DFT results

At the PBE level, Hf3Si3N8 (R3, rhombohedral) ([0001] axis strained uniaxially by +2.25%) shows a mean transverse normal strain of -0.656 %.
According to PBEsol, Zr3Ta5C8 (R-3m) (-0.8% uniaxial strain along [0001]) has a mean transverse normal strain of 0.208 %.
At the PBEsol level, ScInO3 (R32, rhombohedral) ([11-20] axis strained uniaxially by +1.6%) shows a mean transverse normal strain of -0.554 %.
At the r2SCAN level, MoSi7C8 (R3m) (-0.5% uniaxial strain along [0001]) shows a mean transverse normal strain of 0.058 %.
At the PBEsol level, Cu2ZnSnS4 (I-4) (+1% uniaxial strain along [001]) shows a mean transverse normal strain of -0.391 %.
At the PBE level, BaCaTi2O6 (P4mm) (+2% uniaxial strain along [110]) shows a mean transverse normal strain of -1.851 %.
According to PBEsol, TiTa4NbC6 (P3m1, trigonal) ([0001] axis strained uniaxially by +2.4%) has a mean transverse normal strain of -0.602 %.
According to PBEsol, In3AlGa2N6 (P31m, trigonal) ([0001] axis strained uniaxially by +3%) has a mean transverse normal strain of -0.709 %.